{"formula": "CH3CH2CH2(ads) on TiN(100) with N/Ti termination", "xc": "rev-vdW-DF2", "shortest bond from adsorbate C to surface Ti [Å]": 2.20, "C-C bond length within the adsorbate [Å]": 1.53}
{"formula": "CHCHC on the Si/Ti-terminated C54 TiSi2(131) surface (a < b < c setting)", "xc": "rev-vdW-DF2", "shortest bond from adsorbate C to surface Ti [Å]": 2.00, "shortest bond from adsorbate C to surface Si [Å]": 1.86, "longest C-C bond length within the adsorbate [Å]": 1.44, "C-H bond length within the adsorbate [Å]": 1.10}
{"formula": "COH on Al-terminated γ-TiAl(110)", "xc": "rev-vdW-DF2", "shortest bond from adsorbate C to surface Ti [Å]": 2.05, "shortest bond from adsorbate C to surface Al [Å]": 2.06, "shortest bond from adsorbate O to surface Al [Å]": 2.04, "C-O bond length within the adsorbate [Å]": 1.52, "O-H bond length within the adsorbate [Å]": 0.98}
{"formula": "CNH2 on the Al-terminated (110) surface of Al3Ti", "xc": "rev-vdW-DF2", "shortest bond from adsorbate C to surface Ti [Å]": 2.01, "shortest bond from adsorbate C to surface Al [Å]": 2.05, "shortest bond from adsorbate N to surface Al [Å]": 2.06, "C-N bond length within the adsorbate [Å]": 1.47, "N-H bond length within the adsorbate [Å]": 1.03}